Computed values

Within HSE06, the (110) surface of RuCo2Al3 in P4/mmm (4.1 Å film) is found to have a theoretical band gap of 0.0 eV.
The (100) face of Sc5Co2In4 in Pbam (11.2 Å thick film) was studied in HSE06 (remark: doubtful: it includes the strain energy of another functional's geometry), where its specific surface energy equals 1.4 J/m^2.